DFT results

PET-OMAD-S (machine-learned potential) run on PtSr2Ge [Amm2, No. 38] finished: Voigt–Reuss–Hill shear modulus = 19.60 GPa, Young's modulus (Voigt–Reuss–Hill average) = 51.63 GPa, Hill-averaged Poisson ratio = 0.317, longitudinal acoustic velocity (polycrystalline average) = 3.306 km/s, transverse wave speed cT in a polycrystalline solid = 1.712 km/s, elastic Debye temperature θD = 189.1 K
MACE-MPA-0 (machine-learned potential) run on MoSnO4 [I4_1md, No. 109] (remark: not the ground state) finished: mean atomic volume = 12.5 Å³ per atom
r2SCAN+SOC run on WVP2 [P-3m1, No. 164] finished: mean atomic volume = 13.8 Å³ per atom
HISS run on In3AlAs3Bi [R3m, No. 160] finished: mean atomic volume = 28.7 Å³ per atom
MACE-MPA-0+D3(BJ) (machine-learned potential) run on MgTe [R-3m] (remark: without LO-TO splitting) finished: maximum zone-center phonon frequency (no LO-TO splitting) = 257 cm-1
GGA-PBEsol run on HfNbInAl [P4mm] finished: electron-phonon resistivity at 300 K = 19.5 μΩ cm
GGA-PBEsol run on Ga2ZrSi [P4/mmm, No. 123] finished: mean atomic volume = 16.4 Å³ per atom
MACE-MPA-0 (machine-learned potential) run on CsCl-type cobalt monosilicide [Pm-3m, No. 221] finished: mean atomic volume = 10.4 Å³ per atom
LDA run on TiHfSe4 [P2/m, No. 10], +2% biaxial strain in the (100) plane, other dimensions held finished: near-Fermi-level density of states (DOS, window half-width ≈ 0.2 eV) = 0.257 states/eV per atom, energy difference ΔE with respect to the unstrained lattice = 7.269 meV atom⁻¹, average in-plane normal stress (+ tensile, − compressive) = 2.754 GPa
r²SCAN run on ZrIrCoAl [F-43m], +1.2% biaxial strain in the (001) plane finished: net magnetization = 0.25 Bohr magnetons per atom
MS2 run on CuNiTe [F-43m, No. 216], at 5 GPa finished: near-Fermi-level density of states (DOS, window half-width ≈ 0.2 eV) = 0.481 states/eV per atom, mean Fermi velocity ⟨vF⟩ = 6.421 10⁵ m/s
HSE run on Zn2Pb3Se2Te3 [R3m, No. 160] finished: computed band-gap energy = 0.82 eV
r2SCAN+rVV10 run on ThCaRb2Te4 [P2/m, No. 10] finished: mean atomic volume = 38.8 Å³ per atom
MS-PBEl run on WTaGe2Si2 [Cmmm, No. 65] finished: ΔHf = -0.20 eV per atom
r²SCAN run on Al4V2Hf [I4/mmm, No. 139], on the lattice of HfV2Ga4 finished: min. optical phonon freq. at Γ (imag. as negative) = 121.1 cm-1
HSE run on Pb5SSe4 [R3m, No. 160], on the lattice of Hg5SSe4 finished: computed minimum direct band gap = 0.717 eV
AFQMC run on strontium zinc oxide [R-3m, No. 166] finished: E_coh per atom = 4.300 eV per atom
PBEsol+SOC run on Sr4SSe3 [Pmmm, No. 47] finished: computed band-gap energy = 2.02 eV
r²SCAN run on GaAlSSe2 [Cc], -1.5% biaxial strain in the (001) plane finished: min. optical phonon freq. at Γ (imag. as negative) = 67.27 cm-1
PET-OMat-S (machine-learned potential) run on Au4Hf [I4/m, No. 87], +1% uniaxial strain along [001] finished: min. optical phonon freq. at Γ (imag. as negative) = 68.60 cm-1
r²SCAN run on Li4AgAu3O4 [C2/m] finished: transverse wave speed cT in a polycrystalline solid = 1.563 km/s, elastic Debye temperature θD = 225.9 K
r²SCAN run on Zn2Mg3Te5 [I-4m2, No. 119], +1.5% uniaxial strain along [001] (remark: without LO-TO splitting) finished: maximum zone-center phonon frequency (no LO-TO splitting) = 299 cm-1
sX-LDA run on Zn2STe [P3m1, No. 156] finished: computed band-gap energy = 0.95 eV [experiment: ZnS0.5Te0.5 (alloy): band gap = 2.36 eV]
PET-MAD-S 1.6 (machine-learned potential) run on CdMgTe2 [P-4m2, No. 115], +3% biaxial strain in the (001) plane finished: mean atomic volume = 34.9 Å³ per atom